Computed values

wurtzite AlN [P63mc], Ga–Ge defect pair (GaAl–GeAl), charge -1 by r²SCAN (remark: such values missed their lab check) -> N 1s XPS binding energy shift from the pristine host (initial-state approximation, one atom 4.6 Å away from the defect center) -0.97 eV, N 1s XPS binding energy shift from the pristine host (initial-state approximation, one atom 5.1 Å away from the defect center) -0.96 eV, N 1s XPS binding energy shift from the pristine host (initial-state approximation, one atom 5.6 Å away from the defect center) -0.94 eV
alpha-GaN, Sc dopant on a Ga site (ScGa), charge 0 by r²SCAN (remark: such values missed their lab check) -> initial-state N 1s core-level binding energy shift relative to the pristine crystal, averaged over 3 atoms at 2.1 Å from the defect center (lower value of 2 inequivalent site types at that distance) -0.44 eV, initial-state N 1s core-level binding energy shift relative to the pristine crystal for an atom 2.1 Å from the defect center (higher value of 2 inequivalent site types at that distance) -0.38 eV, N 1s XPS binding energy shift from the pristine host (initial-state approximation, one atom 3.2 Å away from the defect center) 0.12 eV, initial-state N 1s BE shift vs. the perfect crystal (avg. of 2 atoms, 3.7 Å from defect center) 0.04 eV